Calculations on In₂PSb [No. 122] with PBEsol yield a volume per atom of 29.6 Å³/atom.
With HSE06, we obtain for the (101) surface of CaAg₄Zn₂ intermetallic [No. 139] (12.5 Å film) an electronic DOS in a window of about ±0.2 eV centered on the Fermi energy of 0.262 states/eV per atom.
Calculations on a neutral vacant strontium site (next to 2 Ga and 5 Zn) in Sr₄Zn₃Ga intermetallic [No. 25] (32-atom cell, from the pure elements) with BEEF-vdW (remark: doubtful: it includes the strain energy of another functional's geometry) yield a defect formation energy of 1.58 eV.
With PBEsol, we obtain for neutral antisite hafnium on the zirconium sublattice in HfZrTa₄ intermetallic [No. 216] (24-atom cell, from the pure elements) a defect formation energy of 0.03 eV.